Calculated properties

monoclinic C6H4Br2O2Se (Pc, monoclinic) (at 1.5 GPa) was studied in r2SCAN+D3(BJ) (remark: without LO-TO splitting), where its highest Γ-point phonon frequency equals 3162 cm^-1. Within PET-MAD-S 1.6 (machine-learned potential), rhombohedral Be4HgSSe4 (R3m, rhombohedral) (remark: without LO-TO splitting) is found to have a highest Γ-point phonon frequency of 620 cm^-1. Within DFT (PBEsol), tetragonal Ta4BaO6 (P4/mmm, tetragonal) (remark: without LO-TO splitting) is found to have a highest Γ-point phonon frequency of 595 cm^-1. Within HSE06 hybrid DFT, cubic AlZr7N2 (Fm-3m, cubic) (remark: without LO-TO splitting) is found to have a highest Γ-point phonon frequency of 513 cm^-1. Within PET-OMAD-S (machine-learned potential), Ga5Al3P8 (Amm2) (remark: without LO-TO splitting) is found to have a highest Γ-point phonon frequency of 437 cm^-1. Cu3HgZn (C2/c) was studied in DFT (PBEsol) (remark: without LO-TO splitting), where its highest Γ-point phonon frequency equals 212 cm^-1. Within SevenNet-0 (machine-learned potential), monoclinic Ni3Pd3FeMn (C2/m, monoclinic) (remark: without LO-TO splitting) is found to have a highest Γ-point phonon frequency of 253 cm^-1. rhombohedral MgGeN2 (R-3m, rhombohedral) was studied in DFT (PBEsol) (remark: without LO-TO splitting), where its highest Γ-point phonon frequency equals 670 cm^-1. triclinic C10H4N2S2 (P-1, triclinic) (at 4 GPa) was studied in PET-OMAD-S+D3(BJ) (machine-learned potential) (remark: without LO-TO splitting), where its highest Γ-point phonon frequency equals 3148 cm^-1. orthorhombic In2Co3B2 (Cmmm, orthorhombic) was studied in r2SCAN meta-GGA (remark: doubtful; without LO-TO splitting), where its highest Γ-point phonon frequency equals 824 cm^-1. trigonal Mo3W2Ta4 (P-3m1, trigonal) was studied in PET-OMAD-S (machine-learned potential) (remark: without LO-TO splitting), where its highest Γ-point phonon frequency equals 227 cm^-1. monoclinic NaYGe2S4 (P2/m, monoclinic) was studied in PET-MAD-S 1.6 (machine-learned potential) (remark: without LO-TO splitting), where its highest Γ-point phonon frequency equals 290 cm^-1. SrSnTi2O6 (R3) was studied in DFT (PBEsol) (remark: without LO-TO splitting), where its highest Γ-point phonon frequency equals 675 cm^-1. monoclinic W5MoNb (Cm, monoclinic) was studied in MACE-MPA-0 (machine-learned potential) (remark: without LO-TO splitting), where its highest Γ-point phonon frequency equals 239 cm^-1. Within EAM (force field), tetragonal Co6WTa (I4mm, tetragonal) (remark: without LO-TO splitting) is found to have a highest Γ-point phonon frequency of 286 cm^-1. Within MACE-MPA-0 (machine-learned potential), orthorhombic Ni3Fe4Mn (Pmm2, orthorhombic) (remark: without LO-TO splitting) is found to have a highest Γ-point phonon frequency of 252 cm^-1. Within PET-OMat-S (machine-learned potential), Nb2Ir5Mn (Amm2) (remark: without LO-TO splitting) is found to have a highest Γ-point phonon frequency of 242 cm^-1. ZnGaAlS4 (I-4) (at 2 GPa) was studied in DFT (PBEsol) (remark: without LO-TO splitting), where its highest Γ-point phonon frequency equals 463 cm^-1. Within MACE-MPA-0 (machine-learned potential), trigonal B5AlSb3As3 (P3m1, trigonal) (remark: without LO-TO splitting) is found to have a highest Γ-point phonon frequency of 525 cm^-1. tetragonal GaCdMn2 (P4/mmm, tetragonal) was studied in DFT (PBEsol) (remark: without LO-TO splitting), where its highest Γ-point phonon frequency equals 254 cm^-1. Within DFT-LDA, cubic ZnPtVLi (F-43m, cubic) (remark: without LO-TO splitting) is found to have a highest Γ-point phonon frequency of 442 cm^-1. hexagonal In2Ba (P6/mmm, hexagonal) was studied in PET-OMAD-S (machine-learned potential) (remark: without LO-TO splitting), where its highest Γ-point phonon frequency equals 142 cm^-1. Within DFT (PBEsol), tetragonal HfGeO4 (I4_1/amd, tetragonal) (remark: without LO-TO splitting) is found to have a highest Γ-point phonon frequency of 892 cm^-1. cubic AuMgSb (F-43m, cubic) (+2% biaxial strain in the (001) plane, other dimensions held) was studied in PET-OMAD-S (machine-learned potential) (remark: without LO-TO splitting), where its highest Γ-point phonon frequency equals 186 cm^-1.